metathesis reaction ScBr3 + SiF4 → ScBr2F + SiBrF3 in the gas phase / PBE0-D3(BJ)//ωB97X-D3(BJ) (remark: not checked against measurements; the saddle lies below the separated products; part of the path wasn't followed, so the barrier may be higher) / enthalpy of activation at 298 K measured from the separated reactants along the singlet path: 7.7 kJ mol⁻¹
vapor-phase addition of BCl3 to the tantalum complex Ta((CH3)3CN)(N(CH3)2)3 to form Ta(BCl2NC(CH3)3)(N(CH3)2)3Cl / PBE0-D3(BJ)//ωB97X-D3(BJ) (remark: not checked against measurements; a lower saddle may exist) / relative enthalpy ΔH of the singlet TS in step 2 of 2 at 298 K (separated reactants as zero): -115.2 kJ mol⁻¹
gas-phase abstraction pathway from HfF4 + SiCl3 to HfF3 + SiCl3F / PW6B95-D3(BJ)//ωB97X-D3(BJ) (remark: the same calculation in ωB97M-V missed its lab check on activation energies; the saddle lies below the separated products; part of the path wasn't followed, so the barrier may be higher; strong spin-orbit coupling is left out) / transition-state enthalpy at 298 K (relative to the separated reactants, doublet path): 10.7 kJ/mol
metathesis reaction MoOF4 + BCl3 → MoOClF3 + BCl2F in the gas phase / PBE0-D3(BJ)//ωB97X-D3(BJ) (remark: not checked against measurements) / relative enthalpy ΔH of the singlet TS in step 1 of 2 at 298 K (separated reactants as zero): 8.3 kJ mol⁻¹
metathesis reaction RhCl3 + Ga(CH3)3 → Rh(CH3)Cl2 + Ga(CH3)2Cl in the gas phase / r2SCAN-D4//ωB97X-D3(BJ) (remark: not checked against measurements; a ground state's spin is unsure) / relative enthalpy ΔH of the singlet TS in step 2 of 2 at 298 K (separated reactants as zero): -121.9 kJ mol⁻¹
gas-phase silylation reaction Pt(CH3)2(CO)2 + Si2H6 → Pt(SiH3)(CH3)(CO)2 + SiH3CH3 / CCSD(T)//ωB97X-D3(BJ) (remark: not checked against measurements; a far lower saddle may exist; its basis overbinds saddles with such heavy atoms, so the barrier is probably too low) / relative enthalpy ΔH of the singlet TS in step 1 of 2 at 298 K (separated reactants as zero): 86.8 kJ mol⁻¹
metathesis reaction ZrCl4 + BBr3 → ZrBrCl3 + BBr2Cl in the gas phase / PBE0-D3(BJ)//ωB97X-D3(BJ) (remark: not checked against measurements) / relative enthalpy ΔH of the singlet TS in step 2 of 2 at 298 K (separated reactants as zero): -9.2 kJ mol⁻¹
the gas-phase addition MoO2(acac)2 + BH3 → MoH(O)(BH2O)(acac)2, acac: acetylacetonate / ωB97M-V//ωB97X-D3(BJ) (remark: not checked against measurements) / relative enthalpy ΔH of the singlet TS in step 2 of 2 at 298 K (separated reactants as zero): -50.7 kJ mol⁻¹
the gas-phase ligand exchange W((CH3)3CN)2(N(CH3)2)2 + BH3 → WH((CH3)3CN)2(N(CH3)2) + BH2N(CH3)2 / r2SCAN-D4//ωB97X-D3(BJ) (remark: not checked against measurements) / relative enthalpy ΔH of the singlet TS in step 2 of 2 at 298 K (separated reactants as zero): -96.8 kJ mol⁻¹
gas-phase oxidative addition Mo(EtCp)2 + SiH4 → MoH(EtCp)2(SiH3) / r2SCAN-D4//ωB97X-D3(BJ) (remark: the same calculation in ωB97M-V missed its lab check on activation energies; part of the path wasn't followed, so the barrier may be higher) / ΔH‡ at 298 K, triplet, vs. separated reactants: 30.2 kJ mol⁻¹
metathesis reaction WHBr4 + BH3 → WH2Br3 + BH2Br in the gas phase / PW6B95-D3(BJ)//ωB97X-D3(BJ) (ωB97X-V for some structures) (remark: not checked against measurements; a far lower saddle may exist; strong spin-orbit coupling is left out) / ΔH≠ at T = 298 K, doublet spin surface, step 2 of 2, relative to separated reactants: -40.1 kJ mol⁻¹
gas-phase ligand exchange Sc(MeCp)3 + Al(CH3)3 → Sc(MeCp)2(CH3) + Al(MeCp)(CH3)2 / PW6B95-D3(BJ)//ωB97X-D3(BJ) (remark: not checked against measurements) / relative enthalpy ΔH of the singlet TS in step 1 of 2 at 298 K (separated reactants as zero): -10.6 kJ mol⁻¹
gas-phase reaction Ru(cyclo[CHCHCHCHN])(EtCp) + Si(NH2)4 → Ru(cyclo[CHCHCHCHN])(NH2) + Si(NH2)3(cyclo[C(CH2CH3)CHCHCHCH]), second reactant: a molecular model of an amino group; surface modeled: silicon nitride / PBE0-D3(BJ)//ωB97X-D3(BJ) (remark: not checked against measurements) / relative enthalpy ΔH of the singlet TS in step 2 of 2 at 298 K (separated reactants as zero): 223.5 kJ mol⁻¹
gas-phase ligand exchange between Mo(N(CH3)2)4 and SiH2I2 giving Mo(N(CH3)2)3I and SiH2IN(CH3)2 / ωB97M-V//ωB97X-D3(BJ) (remark: not checked against measurements; part of the path wasn't followed, so the barrier may be higher; one step's saddle wasn't found in DFT) / relative enthalpy ΔH of the singlet TS in step 2 of 2 at 298 K (separated reactants as zero): 7.5 kJ mol⁻¹
metathesis reaction WOCl4 + In(CH3)3 → WO(CH3)Cl3 + In(CH3)2Cl in the gas phase / ωB97M-V//ωB97X-D3(BJ) (remark: not checked against measurements) / relative enthalpy ΔH of the singlet TS in step 2 of 2 at 298 K (separated reactants as zero): -32.4 kJ mol⁻¹
gas-phase protolysis Pt(MeCp)(CH3)2Cl + HCl → Pt(MeCp)(CH3)Cl2 + CH4 / r2SCAN-D4//ωB97X-D3(BJ) (remark: the same calculation in ωB97M-V missed its lab check on activation energies) / relative enthalpy ΔH of the singlet TS in step 1 of 2 at 298 K (separated reactants as zero): 107.7 kJ mol⁻¹
gas-phase proton-transfer reaction PtF6 + CH3OH → Pt(CH3O)F5 + HF / r2SCAN-D4//ωB97X-D3(BJ) (remark: the same calculation in ωB97M-V missed its lab check on activation energies; strong spin-orbit coupling is left out) / enthalpy of the transition state at 298 K relative to the separated reactants for step 2 of 2 on the triplet pathway: -1.6 kJ mol⁻¹
gas-phase reaction Mo(N(CH3)2)4 + cyclo[NHSiH2NHSiH2] → Mo(NHSiH2NHSiH2N(CH3)2)(N(CH3)2)3, second reactant: a molecular model of a silazane ring of two Si; surface modeled: silicon nitride / r2SCAN-D4//ωB97X-D3(BJ) (remark: not checked against measurements; a structure keeps a stray imaginary mode; part of the path wasn't followed, so the barrier may be higher; one step's saddle wasn't found in DFT) / relative enthalpy ΔH of the singlet TS in step 1 of 2 at 298 K (separated reactants as zero): -1.8 kJ mol⁻¹
gas-phase oxidative addition Ir(C2H4)(acac) + CH4 -> IrH(C2H4)(acac)(CH3) (acac = acetylacetonate), acac: acetylacetonate / PBE0-D3(BJ)//ωB97X-D3(BJ) (remark: the same calculation in ωB97M-V missed its lab check on activation energies) / relative enthalpy ΔH of the singlet TS in step 2 of 2 at 298 K (separated reactants as zero): -81.3 kJ mol⁻¹
Hf(N(CH3)2)3(SiHCl2) + HN(CH3)2 product channel of the gas-phase Hf(N(CH3)2)4 + SiH2Cl2 reaction / r2SCAN-D4//ωB97X-D3(BJ) (remark: not checked against measurements; part of the path wasn't followed, so the barrier may be higher) / relative enthalpy ΔH of the singlet TS in step 2 of 2 at 298 K (separated reactants as zero): 44.4 kJ mol⁻¹
gas-phase protolysis Ti(N(CH3)2)3Cp + HCOOH → Ti(N(CH3)2)2(HCOO)Cp + HN(CH3)2 / ωB97M-V//ωB97X-D3(BJ) (remark: this method missed its lab check on activation energies; a lower saddle may exist) / relative enthalpy ΔH of the singlet TS in step 2 of 2 at 298 K (separated reactants as zero): -57.2 kJ mol⁻¹
vapor-phase silylation Rh(acac)(1,5-cod) + SiH2Cl2 → Rh(SiHCl2)(1,5-cod) + Hacac, Hacac: acetylacetone (enol), acac: acetylacetonate, cod: 1,5-cyclooctadiene / PW6B95-D3(BJ)//ωB97X-D3(BJ) (remark: not checked against measurements) / relative enthalpy ΔH of the singlet TS in step 1 of 2 at 298 K (separated reactants as zero): 8.0 kJ mol⁻¹
gas-phase oxygen atom transfer reaction RuH2(PF3)3 + N2O → RuH2(O)(PF3)3 + N2 / r2SCAN-D4//ωB97X-D3(BJ) (remark: the same calculation in ωB97M-V missed its lab check on activation energies; a far lower saddle may exist) / enthalpy of the transition state at 298 K relative to the separated reactants for step 1 of 2 on the triplet pathway: 155.8 kJ mol⁻¹
ligand exchange Cu(acac)2 + SiH2I2 → Cu(acac)I + SiH2IOC(CH3)(CHC(CH3)(O)) in the gas phase, acac: acetylacetonate / ωB97M-V//ωB97X-D3(BJ) (remark: not checked against measurements; part of the path wasn't followed, so the barrier may be higher) / transition-state enthalpy at 298 K (relative to the separated reactants, doublet path): 26.2 kJ/mol